Q: What does DFT-r2SCAN give for monoclinic Bi$_{4}$MoO$_{12}$W [Cm] (remark: doubtful: the cell and its end members may not have kept one structure)?
A: The energy of mixing from Bi2WO6 and Bi2MoO6 in the C2/m structure is -0.252 meV/atom.